DFT results

When C5 Sc2 V3 (#12) is calculated with DFT-PBE, the volume per atom is 10.2 Å³/atom.